First-principles data

When a Tc-for-Hf substitution in m-HfO₂ (charge -2, spin 1/2, about C1 symmetry, nucleus: O with 3 Hf at 2.08 to 2.12 Å, 2.66 Å from the atom with the most spin) is calculated with DD-PBE0 on HSE06 geometries, the a_iso(¹⁷O) is -33.2 MHz, the anisotropic part b of the ¹⁷O hyperfine interaction (A∥ = a_iso + 2b) is -5.75 MHz, the nuclear quadrupole coupling constant of ¹⁷O is 1.50 MHz and the spin density integrated over the atom's Voronoi cell is 0.042 electrons.
We ran DD-PBE0 on HSE06 geometries on the (Mg_In + Ti_In) complex in bixbyite indium oxide [#206] (charge +1, spin 1/2, on the In site with 6 O at a mean 2.18 Å and the In site with 6 O at a mean 2.19 Å, about C1 symmetry, nucleus: O with 1 Ti at 1.93 Å and 3 In at 2.32 to 2.48 Å, 2.25 Å from the atom with the most spin) (remark: a lower, rearranged state exists) and found that its a_iso(¹⁷O) is -48.2 MHz, its anisotropic part b of the ¹⁷O hyperfine interaction (A∥ = a_iso + 2b) is -49.9 MHz, its nuclear quadrupole coupling constant of ¹⁷O is -3.96 MHz and its spin density integrated over the atom's Voronoi cell is 0.307 electrons.
When Zr on La's site next to a vacancy of O in hexagonal La2O3 [P-3m1] (charge +2, spin 1/2, on the O site with 4 La at a mean 2.39 Å, about C3v symmetry, nucleus: O with 6 La at 2.63 to 2.80 Å, 2.63 Å from the atom with the most spin, mean of 3 alike) is calculated with r2SCAN on HSE06 geometries (remark: in a test radical the isotropic part was over 25% off the all-electron value), the a_iso(¹⁷O) is -4.27 MHz and the anisotropic part b of the ¹⁷O hyperfine interaction (A∥ = a_iso + 2b) is -1.62 MHz.
When the (La_Al + Mg_Al) complex in alpha-alumina (charge 0, spin 1/2, about C1 symmetry, nucleus: O with 4 Al at 1.85 to 1.98 Å, 2.58 Å from the atom with the most spin) is calculated with PBEsol on HSE06 geometries, the a_iso(¹⁷O) is -1.97 MHz, the anisotropic part b of the ¹⁷O hyperfine interaction (A∥ = a_iso + 2b) is -5.28 MHz, the nuclear quadrupole coupling constant of ¹⁷O is 2.07 MHz and the spin density integrated over the atom's Voronoi cell is 0.031 electrons.
When the (La_Zr + Ta_Hf) complex in ordered Hf0.5Zr0.5O2 [#7] (polar orthorhombic phase, Hf and Zr in alternate (001) planes, charge +1, spin 1/2, about C1 symmetry, nucleus: O with 1 O at 2.07 Å, 1 Hf at 2.08 Å, 1 Zr at 2.12 Å and 1 La at 2.32 Å, with the most spin) is calculated with PBEsol on HSE06 geometries (remark: a lower, rearranged state exists), the a_iso(¹⁷O) is -38.8 MHz, the anisotropic part b of the ¹⁷O hyperfine interaction (A∥ = a_iso + 2b) is -69.7 MHz, the nuclear quadrupole coupling constant of ¹⁷O is -6.79 MHz and the spin density integrated over the atom's Voronoi cell is 0.437 electrons.
We ran r2SCAN on HSE06 geometries on the (Ag_Zn + Li_i) complex in zinc oxide (ZnO) (charge +1, spin 1/2, about Cs symmetry, nucleus: O with 1 Li at 1.83 Å, 3 Zn at 1.98 to 2.03 Å and 1 Ag at 2.38 Å, 2.38 Å from the atom with the most spin, mean of 2 alike) (remark: in a test radical the isotropic part was over 25% off the all-electron value) and found that its a_iso(¹⁷O) is -18.2 MHz and its anisotropic part b of the ¹⁷O hyperfine interaction (A∥ = a_iso + 2b) is -13.0 MHz.
When Mo on Zr's site in monoclinic ZrO2 [P21/c] (charge +1, spin 1/2, about C1 symmetry, nucleus: O with 1 Mo at 1.93 Å and 2 Zr at 2.15 to 2.24 Å, 1.93 Å from the atom with the most spin) is calculated with PBEsol on HSE06 geometries, the a_iso(¹⁷O) is 1.26 MHz, the anisotropic part b of the ¹⁷O hyperfine interaction (A∥ = a_iso + 2b) is -6.15 MHz, the nuclear quadrupole coupling constant of ¹⁷O is -2.59 MHz and the spin density integrated over the atom's Voronoi cell is 0.035 electrons.
When the (C_O + V_O) complex in monoclinic gallium oxide (charge -1, spin 1/2, on the O site with 3 Ga at a mean 1.91 Å and the O site with 4 Ga at a mean 2.01 Å, about Cs symmetry, nucleus: O with 4 Ga at 1.89 to 2.06 Å, 1.89 Å from the atom with the most spin) is calculated with DD-PBE0 on HSE06 geometries (remark: this charge is never the stable one), the a_iso(¹⁷O) is -44.9 MHz, the anisotropic part b of the ¹⁷O hyperfine interaction (A∥ = a_iso + 2b) is -8.72 MHz, the nuclear quadrupole coupling constant of ¹⁷O is -2.09 MHz and the spin density integrated over the atom's Voronoi cell is 0.053 electrons.
When S on O's site in alpha-quartz GeO2 [P3121] (charge +1, spin 1/2, about C1 symmetry, nucleus: O with 2 Ge at 1.72 to 1.77 Å, 3.09 Å from the atom with the most spin) is calculated with DD-PBE0 on HSE06 geometries (remark: a lower, rearranged state exists), the a_iso(¹⁷O) is 0.49 MHz, the anisotropic part b of the ¹⁷O hyperfine interaction (A∥ = a_iso + 2b) is -2.37 MHz, the nuclear quadrupole coupling constant of ¹⁷O is -8.01 MHz and the spin density integrated over the atom's Voronoi cell is 0.011 electrons.
When the (Ca_Y + Hf_Y) complex in cubic yttrium oxide (charge +1, spin 1/2, on the Y site with 6 O at a mean 2.28 Å and the Y site with 6 O at a mean 2.28 Å, about C1 symmetry, nucleus: O with 3 Y at 2.24 to 2.29 Å and 1 Ca at 2.35 Å, 2.95 Å from the atom with the most spin) is calculated with DD-PBE0 on HSE06 geometries, the a_iso(¹⁷O) is -2.90 MHz, the anisotropic part b of the ¹⁷O hyperfine interaction (A∥ = a_iso + 2b) is -4.26 MHz, the nuclear quadrupole coupling constant of ¹⁷O is 0.81 MHz and the spin density integrated over the atom's Voronoi cell is 0.023 electrons.
We ran r2SCAN on HSE06 geometries on F on O's site next to F on O's site in ZrSiO4 [I41/amd] (charge +1, spin 1/2, about C2 symmetry, nucleus: O with 1 Si at 1.63 Å and 2 Zr at 2.13 to 2.26 Å, 4.35 Å from the atom with the most spin, mean of 2 alike) (remark: this charge is never the stable one; in a test radical the isotropic part was over 25% off the all-electron value) and found that its a_iso(¹⁷O) is -1.73 MHz and its anisotropic part b of the ¹⁷O hyperfine interaction (A∥ = a_iso + 2b) is -0.13 MHz.
We ran DD-PBE0 on HSE06 geometries on Pd on Ti's site in rutile TiO2 [P42/mnm] (charge -1, spin 1/2, about D2h symmetry, nucleus: O with 3 Ti at 1.94 to 1.96 Å, 4.56 Å from the atom with the most spin, mean of 2 alike) and found that its a_iso(¹⁷O) is -2.53 MHz, its anisotropic part b of the ¹⁷O hyperfine interaction (A∥ = a_iso + 2b) is -1.02 MHz, its nuclear quadrupole coupling constant of ¹⁷O is 1.25 MHz and its spin density integrated over the atom's Voronoi cell is 0.006 electrons.
When Pd on Mg's site in MgO [Fm-3m] (charge +1, spin 1/2, about D4h symmetry, nucleus: O with 1 Pd at 2.05 Å and 5 Mg at 2.12 to 2.19 Å, 2.05 Å from the atom with the most spin, mean of 4 alike) is calculated with PBEsol on HSE06 geometries, the a_iso(¹⁷O) is -12.3 MHz, the anisotropic part b of the ¹⁷O hyperfine interaction (A∥ = a_iso + 2b) is -4.19 MHz, the nuclear quadrupole coupling constant of ¹⁷O is -5.86 MHz and the spin density integrated over the atom's Voronoi cell is 0.021 electrons.
When the (B_Si + S_O) complex in alpha-quartz silica (charge 0, spin 1/2, about C1 symmetry, nucleus: O with 2 Si at 1.61 Å, 3.02 Å from the atom with the most spin) is calculated with PBEsol on HSE06 geometries, the a_iso(¹⁷O) is -7.47 MHz, the anisotropic part b of the ¹⁷O hyperfine interaction (A∥ = a_iso + 2b) is -2.95 MHz, the nuclear quadrupole coupling constant of ¹⁷O is -5.05 MHz and the spin density integrated over the atom's Voronoi cell is 0.021 electrons.
We ran PBEsol on HSE06 geometries on the (Al_Si + O_N) complex in orthorhombic disilicon dinitride oxide (Si2N2O) [#36] (charge -1, spin 1/2, about C1 symmetry, nucleus: O with 1 Si at 1.59 Å and 1 Al at 1.74 Å, part of the defect, 2.73 Å from the atom with the most spin) (remark: this charge is never the stable one) and found that its a_iso(¹⁷O) is 0.14 MHz, its anisotropic part b of the ¹⁷O hyperfine interaction (A∥ = a_iso + 2b) is -0.16 MHz, its nuclear quadrupole coupling constant of ¹⁷O is -3.08 MHz and its spin density integrated over the atom's Voronoi cell is 0.001 electrons.
We ran HSE on Re_Ti in tetragonal strontium titanate (charge 0, spin 3/2, about C4h symmetry, nucleus: O with 1 Ti at 1.93 Å, 1 Re at 1.99 Å and 4 Sr at 2.78 to 2.80 Å, 1.99 Å from the atom with the most spin, mean of 6 alike) (remark: some of the distortion may be the host's own) and found that its a_iso(¹⁷O) is 0.78 MHz, its anisotropic part b of the ¹⁷O hyperfine interaction (A∥ = a_iso + 2b) is 2.07 MHz, its nuclear quadrupole coupling constant of ¹⁷O is -2.73 MHz, its asymmetry parameter η is 0.01, its spin density integrated over the atom's Voronoi cell is 0.098 electrons and its p-orbital spin population in the atom's PAW sphere is 0.037 electrons.